ZrPbGeSiO8 in P2 was studied in PBEsol, where its volume equals 11 Å³ per atom.